Y8Al15TcN24 [#1] by r2SCANh → calculated band gap with spin-orbit coupling 1.52 eV, density 4.32 g/cm³, energy above competing phases 146 meV/atom
Ag16Cd7PdSi8Se24S8 [#8] by r2SCANh → calculated band gap with spin-orbit coupling 0.63 eV, density 5.28 g/cm³, energy above competing phases 47 meV/atom
Tl4Sr8PdNb10WO40 [#83] by r2SCANh → calculated band gap with spin-orbit coupling 1.93 eV, density 6.07 g/cm³, energy above competing phases 24 meV/atom
Dy15Mg2I16Cl31 [P1] by HSE (remark: 4f levels left out) → calculated band gap with spin-orbit coupling 2.52 eV
Hf7SnO16 [#3] by HSE → calculated band gap with spin-orbit coupling 5.76 eV
TlIn7Ga16N24 [#6] by HSE → calculated band gap with spin-orbit coupling 2.05 eV, density 6.74 g/cm³, energy above competing phases 78 meV/atom
AgAu3Sc4O8 [#194] by HSE → calculated band gap with spin-orbit coupling 2.82 eV, density 7.55 g/cm³, energy above competing phases 4 meV/atom
Mg11PtW12O48 [C2] by r2SCANh → calculated band gap with spin-orbit coupling 1.62 eV, density 7.25 g/cm³, energy above competing phases 26 meV/atom
Zn9GeF20 [#12] by HSE → calculated band gap with spin-orbit coupling 4.55 eV, density 4.75 g/cm³, energy above competing phases 34 meV/atom
Ca24PdSn3O30(O2) [#99] by r2SCANh → calculated band gap with spin-orbit coupling 3.29 eV, density 3.74 g/cm³, energy above competing phases 72 meV/atom
Ba23HgSb8(BO3)8 [#156] by HSEsol → calculated band gap with spin-orbit coupling 1.21 eV, density 5.20 g/cm³, energy above competing phases 14 meV/atom
Cs6Li5AlAs2Te2Se2 [#28] by HSE → calculated band gap with spin-orbit coupling 2.04 eV
In12Ga11Si2P23 [#156] by r2SCANh → calculated band gap with spin-orbit coupling 0.68 eV
Sr8Ag7Cu(AsO4)8 [C2] by r2SCANh → calculated band gap with spin-orbit coupling 1.98 eV, density 5.21 g/cm³, energy above competing phases 47 meV/atom
Sr16CuHf15O45F3 [#1] by HSE → calculated band gap with spin-orbit coupling 3.30 eV
Li2Mg3ZrO6 [#12] by HSE → calculated band gap with spin-orbit coupling 6.33 eV, energy above competing phases 36 meV/atom
CeY2Nb3O12 [C2/c] by r2SCANh → calculated band gap with spin-orbit coupling 1.93 eV, density 5.74 g/cm³, energy above competing phases 5 meV/atom
Tl3NbO4 [Pmn21] by HSE → calculated band gap with spin-orbit coupling 2.85 eV, energy above competing phases 25 meV/atom
Mg63Zn8GeN48 [#8] by HSE → calculated band gap with spin-orbit coupling 1.40 eV
NaLi6Pb8Cl24 [#5] by HSEsol → calculated band gap with spin-orbit coupling 1.53 eV, density 4.00 g/cm³, energy above competing phases 63 meV/atom
LaIn7Ga16N24 [Pm] by HSE → calculated band gap with spin-orbit coupling 2.29 eV, density 6.49 g/cm³, energy above competing phases 52 meV/atom
Zn2Ta2NF11 [#123] by HSE → calculated band gap with spin-orbit coupling 5.27 eV, density 4.64 g/cm³, energy above competing phases 11 meV/atom
Li11Sr4Ca4CuP4N16 [#1] by HSE → calculated band gap with spin-orbit coupling 3.03 eV, density 3.41 g/cm³, energy above competing phases 22 meV/atom
Cd7InP16 [#1] by r2SCANh → calculated band gap with spin-orbit coupling 0.78 eV